crystal & space group & system & theory & κ$_L$ along a in a single 100 nm grain [W/m·K] & lattice thermal conductivity κ$_L$ of an individual 100 nm crystallite along the b axis [W/m·K] & c-axis κ$_{ph}$ within one 100 nm crystallite [W/m·K] \\
\hline
rhombohedral MoTeS & R3m & at T = 300 K & r²SCAN+rVV10 & 20 & 20 & 1.1 \\
tetragonal AlTaO$_4$ & I4$_1$/a & at T = 600 K & DFT (r2SCAN) & 4.0 & 4.0 & 3.8 \\